CaYSe2F (P4/nmm), neutral Se vacancy (next to 1 Y), 30-atom cell, from the pure elements / SevenNet-0 (machine-learned potential) / formation energy: 1.79 eV